First-principles data

1. CdAg$_3$ (No. 221): vdW-DF-C09 atomic volume 17.4 Å³/atom
2. chalcopyrite CuAlSe2 (I-42d), Be substituting for Al, 1 in 8: DFT (LDA) computed largest E$_g$ near the Fermi energy 1.171 eV, computed HOMO-LUMO gap 0.000 eV; vs measured: undoped CuAlSe2 (chalcopyrite, I-42d): band gap = 2.7 eV (298 K)
3. CsTlPb$_2$F$_6$ (No. 146), neutral vacancy on the Pb sublattice (V$_\text{Pb}$) (site 2 of 2), 30-atom cell, from the pure elements: AM05 formation energy E$_f$ 3.76 eV
4. AgBiS$_2$ (No. 166), neutral vacancy on the S sublattice (V$_\text{S}$), 28-atom cell, from the pure elements: PBEsol+D3(BJ) (remark: doubtful: it includes the strain energy of another functional's geometry) formation energy E$_f$ 2.45 eV
5. SnSi2Ge3 (I-4m2), (100) surface, 6.1 Å film, hydrogen-capped: DFT-r2SCAN electron affinity 3.32 eV
6. ordered SnSe$_{0.75}$S$_{1.25}$ (No. 8), 2D form, 1 layer: MACE-MPA-0+D3(BJ) (machine-learned potential) formation enthalpy -0.41 eV atom⁻¹
7. Ru$_3$Ga (No. 194): DFT-PBE atomic volume 14.0 Å³/atom
8. NbW$_2$S$_6$, neutral vacancy on the S sublattice (V$_\text{S}$) (next to 2 Nb and 1 W) in a sheet, 27-atom cell, from the pure elements: MACE-MPA-0 (machine-learned potential) formation energy E$_f$ 2.67 eV
9. Si$_{10}$GeCSn$_8$ (No. 1): DFT (LDA) (remark: doubtful: it includes the strain energy of another functional's geometry) formation enthalpy 0.21 eV atom⁻¹
10. HfPt$_2$Se$_2$S$_3$Te (No. 8): r2SCAN+D3(BJ) atomic volume 22.4 Å³/atom
11. Sn3Se4S2 (P-1): PBE+D3(BJ) crystal density 5.521 g/cm^3, mean nearest-neighbour (NN) spacing 2.647 Å, a 6.550 Å, b-axis lattice constant 6.550 Å, unit-cell parameter c 7.045 Å, average distance from S to its 3 nearest neighbors 2.600 Å
12. MgCdSe2 (Pmn21), (010) surface, 8.5 Å film: HSE06@PBE VBM depth below vacuum 6.72 eV